First-principles data

Compound	Symmetry	Case	Method	Remark	CBM effective mass [m_e]
Mo3WTe8	Imm2	-1.6% uniaxial strain along [100]	r2SCAN+rVV10	doubtful	0.49